Simulation summary

With LC-ωPBE-D3(BJ)/SMD//B3LYP-D4, we obtain for Ge-O bond breaking by HF(aq) in GeO2 modeled as a Ge(OH)3-OGe(OH)3 cluster (1 further explicit water, etchant at 1 mol/L, associative path) (remark: this method missed its lab check) a Gibbs energy barrier at 25 °C (largest rise from the reactants or any minimum reached first) of 40.2 kJ/mol and a log10 of the Eyring rate per bond in s⁻¹ (25 °C, 1 mol/L of etchant) of 5.7.
Calculations on aqueous Si-N bond scission in Si(NH2)F2-NHSiH3 (a cluster representing silicon nitride) by H3PO4 in the presence of H3O⁺ (associative alternative to the most favorable pathway found, 1 M etchant as a preformed complex, 3 added explicit waters) with ωB97M-V/C-PCM//B3LYP-D4 (remark: this method missed its lab check; ωB97M-V's Si-N barriers are far below those from measured etch rates) yield a Gibbs energy barrier at 25 °C (largest rise from the reactants or any minimum reached first) of 51.4 kJ/mol.